According to LDA, ZrO2 with the monoclinic P21/c structure and 12.5% cationic substitution by Ce (in-plane lattice fixed to the polar phase's (001) plane at +2% biaxial strain, most stable orientation of this phase, one Zr28Ce4O64 special quasirandom structure) (remark: not checked against measurements) has a smallest of the three pseudocubic lattice parameters of 5.162 Å, a length of the middle pseudocubic axis of 5.169 Å and a largest of the three pseudocubic cell lengths of 5.348 Å.

According to harmonic transition-state theory on optB88-vdW//rev-vdW-DF2, the reaction MoF* + H* → Mo* + HF* on Si-terminated hexagonal MoSi2(10-11) (remark: the same calculation in rev-vdW-DF2 missed its lab check on barriers; the saddle is only one stage's, and another may be higher; DFT didn't follow the whole path) has a log10 k_fwd (s⁻¹ per site, unit coverages) at 200 °C of -8.8, a log10 k_fwd (s⁻¹ per site, unit coverages) at 300 °C of -4.7, a log10 k_fwd (s⁻¹ per site, unit coverages) at 400 °C of -1.8 and a log10 of the backward rate constant in site⁻¹ s⁻¹ at 300 °C and unit coverages of 11.9.

At the rev-vdW-DF2 level, CH3NCH adsorbed on Sc/Si-terminated ScSi(010) (axes c < a < b) shows a shortest C–Si bond length between adsorbate and surface of 1.85 Å, a shortest C–Sc bond length between adsorbate and surface of 2.58 Å, a shortest N–Sc bond length between adsorbate and surface of 2.23 Å, a longest intra-adsorbate C-H bond length of 1.12 Å and a longest intra-adsorbate C-N bond length of 1.46 Å.

At the rev-vdW-DF2 level, the transition state for N diffusion into Al-terminated Al3Ta(110) (1.4 N atoms per nm², between the lowest-energy site up to 2.15 Å below the surface and the lowest-energy site 2.15–4.3 Å below it) shows a max. host atom displacement of 0.35 Å and a deformation energy E_def of the host lattice of 1.04 eV.

At the RPBE on rescaled rev-vdW-DF2 geometries level, N in place of one Rh atom 5.2 Å below the Rh(110) surface (N relaxes off the site) (remark: the same calculation in rev-vdW-DF2 missed its lab check on pure metals) shows a substitution energy of N for Rh (N referenced to gas-phase NH3 minus 3/2 H2, Rh to solid Rh) of 3.55 eV.

According to r²SCAN+rVV10, the reaction C2H2(g) → C2H2* (addition to dangling bonds; one C atom bonds to each site) at an atom of a step's edge and the lower terrace's nearest (bare Si and bare C) on 4H-polytype SiC, (000-1) surface with bilayer steps, remaining dangling bonds terminated by H (2.62 nm² surface cell) has a ΔZPE of reaction (separated reactants → product) of 0.19 eV.

According to RPBE on rescaled rev-vdW-DF2 geometries, interstitial H in the W(110) subsurface (1.8 H nm⁻², minimum-energy subsurface site no deeper than 2.15 Å) (remark: the same calculation in rev-vdW-DF2 missed its lab check on pure metals) has an absorption energy of H relative to ½ H2(g) (negative = exothermic) of 1.11 eV and an E_rel with respect to H_ads of 1.72 eV.

At the r2SCAN level, an O atom (neighbours Zn at 2.05 Å (which has 4 O), Zn at 2.06 Å (4 O), In at 2.22 Å (5 O), In at 2.28 Å (5 O); H at 2.14 Å; 2.14 Å from the defect) at interstitial H (charge 0; as H on metal; nearest metals Zn at 1.8 Å, Zn at 1.9 Å, In at 2.1 Å, Zn at 2.1 Å and In at 3.2 Å) in amorphous In-Ga-Zn-O (In:Ga:Zn = 5:1:6) (remark: a learned potential made the glass; the structure isn't a minimum in HSE06; this form is never the stable one in HSE06) shows a N_s↑ − N_s↓ in the atom's PAW sphere of 0.007 electrons and a p-orbital spin population in the atom's PAW sphere of 0.154 electrons.

At the r²SCAN+rVV10 level, one Bi atom on free-standing monolayer 1H-MoS2 with Re in place of one Mo (remark: not checked against measurements; assumes that the spin changes freely) shows an energy barrier for passing through the monolayer from the landing site of 6.73 eV.

At the r2SCAN level, hexagonal GaN (P63mc) in which Si substitutes for 1.39% of the Ga (dopant concentration 6.1×10²⁰ cm⁻³) (periodic dopants in the neutral charge state, lattice vectors of the r2SCAN-relaxed undoped host, spin-orbit effects omitted) (remark: not checked against measurements) shows a calculated host bandgap before doping of 2.326 eV.

According to r²SCAN-D4//ωB97X-D3(BJ), gaseous ZrF4(CO) (name: carbonyltetrafluorozirconium) (remark: not checked against measurements; DFT may falsely share the charge between the ion's pieces) has an ionization energy (adiabatic, cation in loosely held pieces) of 11.80 eV.

According to transition-state theory on PBEsol with r²SCAN+rVV10's prefactor, a single Cr adatom on Mo(110) (remark: the same calculation in r2SCAN+rVV10 missed its lab check on barriers; functionals disagree on its spin) has a k_hop per path along the easiest direction (T = 25 °C) of 570000 s⁻¹, a k_hop per path along the easiest direction (T = 100 °C) of 1.2e+07 s⁻¹, a k_hop per path along the easiest direction (T = 250 °C) of 4e+08 s⁻¹ and a k_hop per path along the easiest direction (T = 400 °C) of 2.8e+09 s⁻¹.

At the RPBE//r²SCAN+rVV10 level, the etch step (*O)2(*S)SiF + H2O(g) → (*O)2SiF(OH) + *SH (H2O breaking the Si-S back bond; S in place of one of the site's O neighbours) on (101) surface of α-cristobalite SiO2 with a single-silanol density of 4.9 nm⁻² (1.63 nm² surface cell) (remark: not checked against measurements) shows a binding energy of the reactant to the surface (negative if bound) of -0.30 eV, a ΔE (separated reactants → product) of 1.07 eV and a reaction energy from separated reactants to product at the most favorable site found of 0.94 eV.

According to r²SCAN+rVV10, the reaction Si-Si + H2O → Si-OH + H-Si of one molecule with one Si-Si bond in a-Si:H with 10 at.% H (H12Si108 model) (3-bond average, typical sites) (remark: barely checked against measurements; a learned potential made the glass; some cells of the glass have a lower form; probably about 0.2 eV too low, to judge by coupled cluster on molecules; many such bonds gave no path; at some sites a higher saddle may lie on the way) has a ΔE‡ (relative to the separated gas molecule and glass) of 2.21 eV.

At the HSE06-D3(BJ)//r²SCAN+rVV10 level, the etch step (*Ge)3GeH + HBr(g) → (*Ge)3GeBr + H2(g) (HBr replacing H) on Ge(111), with one H on each top Ge atom (1.25 nm² cell) (remark: its k-points omit Γ, so the gap may be too wide) shows a calculated band gap of the thin slab before the reaction step, including surface states of 1.82 eV, an E_HOMO − E_vac of the slab before reaction of -4.87 eV, an energy of the lowest unoccupied state of the initial slab, referenced to vacuum of -3.05 eV, a calculated transition-state bandgap of the thin slab with surface states of 1.58 eV, a calculated HOMO–LUMO gap of the thin slab after the step (including surface states, any gaseous product removed) of 1.82 eV and a vacuum-referenced energy of the slab's highest occupied state after reaction and desorption of any volatile product of -5.16 eV.

According to ωB97M-V without VV10//ωB97X-D3(BJ), gaseous PEt2 (name: diethylphosphorus) has a dipole moment of 1.48 D.